First-principles data

Compound & Space group & Method & Remark & Result \\
\hline
Au4In3Ge & Pmm2 & r2SCAN & - & closest Au–Ge contact distance 2.68 Å; closest Au–In contact distance 2.73 Å \\
Sc$_{6}$AgZn$_{3}$ & P2$_{1}$/m, #11 & r2SCAN & - & EFG V$_{zz}$ (Ag) 3.82 ×10²¹ V/m²; asymmetry parameter of the electric field gradient at Ag 0.60 \\
Zr$_{5}$TiCo$_{6}$ & C2/m, #12 & r2SCAN & metallic, and in good metals electrons carry most of the heat & Pugh's ratio B/G 2.46; longitudinal elastic wave velocity (v$_{l}$) 5.27 km/s; transverse wave speed c$_{T}$ 2.71 km/s; Debye sound velocity v$_{D}$ 3.03 km/s; Debye temperature T$_{D}$ 360 K; theoretical minimum κ$_{L}$ 0.95 W/m·K \\
SrPd$_{4}$AlSn$_{2}$ & R$\bar{3}$m, #166 & r2SCAN & - & modulus of rigidity 29.1 GPa; Young's modulus 77.9 GPa; Poisson's ratio 0.34; mass per unit volume 8.04 g/cm^3; bulk modulus (K) 72.0 GPa; universal anisotropy factor A$_{U}$ 0.50 \\
MgSc$_{2}$VO$_{6}$ & P1, #1 & r²SCAN+U & - & electron density-of-states effective mass 7.9 m₀; effective density of states in the conduction band at 300 K 5.6e+20 cm⁻³; splitting between the lowest CB and the next like-spin CB 0.04 eV; opposite-spin CB edge relative to the overall CB minimum 0.72 eV; effective hole mass 13 m₀; density-of-states mass m$_{d}$* for holes 8.2 m₀ \\
AcBiOSe$_{2}$ & P4/nmm, #129 & r²SCAN+rVV10 & - & energy above hull (E$_{hull}$) 0.0 meV/atom; cohesive energy (E$_{coh}$) 4.86 eV atom⁻¹; mass per unit volume 7.79 g/cm^3; formation enthalpy with spin-orbit coupling -1.883 eV atom⁻¹ \\
Sc$_{5}$IrAu$_{2}$ & Pbam, #55 & r2SCAN & - & V/N 20.2 Å3/atom \\
MnCuGa2 & P4/mmm & r2SCAN & - & bulk modulus B 101 GPa \\
La$_{3}$RhSe$_{2}$ & I4/mmm, #139 & r²SCAN+rVV10 & - & modulus of rigidity 31.9 GPa; Young's modulus 82.9 GPa; Poisson's ratio 0.30; mass per unit volume 6.75 g/cm^3; bulk modulus (K) 67.7 GPa; universal anisotropy factor A$_{U}$ 1.2 \\
La2NiGe3 & Fmmm & r2SCAN & - & color coordinate L* 75; CIELAB red-green coordinate a* 0.00; b* 5; CIE 1976 a,b chroma 5 \\
Mg2Pd3In5 & Cmc21 & r2SCAN & - & E$_{f}$ -0.42 eV atom⁻¹ \\
Y2RhPt3In2 & P3m1 & r2SCAN & - & reflectivity for light of wavelength 450 nm 48 %; reflectivity for light of wavelength 550 nm 52 %; reflectivity for light of wavelength 633 nm 55 %; reflectivity for light of wavelength 650 nm 56 % \\
LaAu$_{4}$ZnAl$_{2}$ & R$\bar{3}$m, #166 & r2SCAN & metallic, and in good metals electrons carry most of the heat & Pugh's ratio B/G 3.03; longitudinal elastic wave velocity (v$_{l}$) 3.69 km/s; transverse wave speed c$_{T}$ 1.77 km/s; Debye sound velocity v$_{D}$ 1.99 km/s; Debye temperature T$_{D}$ 221 K; theoretical minimum κ$_{L}$ 0.56 W/m·K \\
La$_{3}$Rh$_{2}$Cu$_{2}$Ge$_{4}$ & Immm, #71 & r2SCAN & - & ω$_{p}$ 3.21 eV; rms band velocity at the Fermi level 3.88 ×10⁵ m/s; figure of merit ρ$_{0λ}$ 19.5 ×10⁻¹⁶ Ω m²; lowest plasma frequency ω$_{p}$ 3.07 eV; largest intraband plasma frequency 3.30 eV; best-axis ρλ 17.9 ×10⁻¹⁶ Ω m² \\
Sc2Ni3PtSi4 & P-4m2 & r2SCAN & - & mean atoms-in-molecules (AIM) basin volume for Sc 10.9 Å^3; mean atoms-in-molecules (AIM) basin volume for Ni 14.7 Å^3; mean atoms-in-molecules (AIM) basin volume for Pt 22.5 Å^3; mean atoms-in-molecules (AIM) basin volume for Si 13.4 Å^3 \\
LaPdPtGa$_{2}$ & P4/nmm, #129 & r2SCAN & - & absorptive part of the interband relative permittivity at 0.5 eV 72; absorptive part of the interband relative permittivity at 0.75 eV 57; absorptive part of the interband relative permittivity at 1 eV 45; absorptive part of the interband relative permittivity at 1.25 eV 26; absorptive part of the interband relative permittivity at 1.5 eV 17; absorptive part of the interband relative permittivity at 2 eV 12 \\
NdCoSb$_{2}$ & P4/nmm, #129 & r2SCAN & - & EFG V$_{zz}$ (Co) 2.09 ×10²¹ V/m²; asymmetry parameter of the electric field gradient at Co 0.98; size of the Co NMR quadrupolar coupling C$_{Q}$ 21.2 MHz; highest Co NQR frequency 4.08 MHz \\
HfZrTiIr & Imm2, #44 & r2SCAN & - & worst-axis resistivity scaling figure of merit ρ$_{0}$ × λ 28.0 ×10⁻¹⁶ Ω m² \\
W$_{2}$RhIr$_{5}$ & Amm2, #38 & r2SCAN & - & N_5d(E$_{F}$) of W in states/(eV·W atom) 0.50; N_4d(E$_{F}$) of Rh in states/(eV·Rh atom) 0.62; N_5d(E$_{F}$) of Ir in states/(eV·Ir atom) 0.49 \\
YOF & Pnma, #62 & r2SCAN & - & mean atoms-in-molecules (AIM) basin volume for Y 12.5 Å^3; mean atoms-in-molecules (AIM) basin volume for O 14.3 Å^3; mean atoms-in-molecules (AIM) basin volume for F 14.4 Å^3 \\
Ca$_{3}$Co$_{2}$O$_{7}$ & Cc, #9 & HSE06 & - & theoretical band-gap energy 1.34 eV \\
C$_{9}$H$_{4}$OF$_{4}$ & P1, #1 & r²SCAN+rVV10 & - & C$_{44}$ 10.6 GPa; C$_{55}$ 6.8 GPa; C$_{66}$ 9.4 GPa; C$_{14}$ -1.7 GPa; C$_{15}$ -1.2 GPa; C$_{16}$ 1.2 GPa \\
AgCuF3 & C2/m & r2SCAN & - & logarithmic volume derivative of the magnetic moment 0.13; bulk modulus (K) 28.3 GPa \\
ZrNi$_{5}$Al$_{4}$ & P4/mmm, #123 & r2SCAN & - & mean atoms-in-molecules (AIM) basin volume for Zr 14.3 Å^3; mean atoms-in-molecules (AIM) basin volume for Ni 17.6 Å^3; mean atoms-in-molecules (AIM) basin volume for Al 5.9 Å^3 \\
Ba$_{2}$GaTiS$_{5}$ & Cmc2$_{1}$, #36 & r²SCAN+rVV10 & - & Ti 3d-band center vs. VBM (occupied states) -2.38 eV; S 3p orbital occupancy per atom 5.0; S 3p-band center vs. VBM (occupied states) -3.32 eV \\
Mg3RhPd2In3 & P-62m & r2SCAN & - & V/N 18.5 Å3/atom \\
Ba$_{2}$Si & Fm$\bar{3}$m, #225 & r2SCAN & - & valence-band separation E$_{v1}$ − E$_{v2}$ 0.00 eV \\
C$_{18}$H$_{8}$N$_{5}$S$_{2}$ & P2$_{1}$/m, #11 & r²SCAN+rVV10 & - & closest C–H contact distance 1.08 Å; closest C–N contact distance 1.16 Å; smallest carbon–carbon separation d$_{min}$ 1.36 Å; closest N–S contact distance 1.61 Å \\
SnVSbO$_{6}$ & P$\bar{3}$1c, #163 & r²SCAN+U & - & Curie–Weiss temperature -41 K \\
BaSr$_{2}$Ga & Cmcm, #63 & r2SCAN & - & net magnetization 0.24 μB/atom \\
KPb$_{2}$Cl$_{6}$ & P4$_{2}$/mnm, #136 & r²SCAN+rVV10 & - & V/N 32.6 Å3/atom \\
Ca$_{2}$CdCl$_{6}$ & C2/m, #12 & r²SCAN+rVV10 & - & EFG V$_{zz}$ (Ca) 1.25 ×10²¹ V/m²; asymmetry parameter of the electric field gradient at Ca 0.10; size of the Ca NMR quadrupolar coupling C$_{Q}$ 1.24 MHz; highest Ca NQR frequency 0.265 MHz; EFG V$_{zz}$ (Cd) 3.12 ×10²¹ V/m²; asymmetry parameter of the electric field gradient at Cd 0.16 \\